DFT results

Formula & Space group & Theory & Result \\
\hline
rhombohedral La3GdZr4O14 & R-3m & r2SCAN & Gd quadrupolar coupling constant CQ (absolute value) 869 MHz; max. NQR freq. (Gd) 435 MHz \\
Cs3BaCa2H9 & P-3m1 & r2SCAN & Ca quadrupolar coupling constant CQ (absolute value) 0.170 MHz; max. NQR freq. (Ca) 0.036 MHz \\
monoclinic Mg8In2Bi & C2/m & r2SCAN & Bi quadrupolar coupling constant CQ (absolute value) 92.9 MHz; max. NQR freq. (Bi) 14.7 MHz \\
triclinic C13H14OS & P-1 & r2SCAN+rVV10 & S quadrupolar coupling constant CQ (absolute value) 33.7 MHz; max. NQR freq. (S) 18.1 MHz \\
monoclinic CsRb2KBr4 & P2/m & r2SCAN+rVV10 & K quadrupolar coupling constant CQ (absolute value) 0.449 MHz; max. NQR freq. (K) 0.229 MHz \\
trigonal YbGa2H2 & P-3m1 & r2SCAN & H quadrupolar coupling constant CQ (absolute value) 0.030 MHz; max. NQR freq. (H) 0.023 MHz \\
orthorhombic TiRuSi & Pnma & r2SCAN & Ru quadrupolar coupling constant CQ (absolute value) 36.0 MHz; max. NQR freq. (Ru) 9.73 MHz; main component Vzz of the EFG tensor at Si 2.45 ×10²¹ V/m²; EFG asymmetry parameter η at the Si site 0.21 \\
tetragonal NdNiO2 & P4/mmm & r2SCAN+U & O quadrupolar coupling constant CQ (absolute value) 2.19 MHz; max. NQR freq. (O) 0.639 MHz \\